Within HISS, the titanium interstitial in m-HfO2 (total magnetic moment 1 μB for q = +1 and 0 μB for q = 0) (remark: the spin is unsure; such values missed their lab check) is found to have a vertical photoionisation energy for electron release from charge state 0 of 1.68 eV.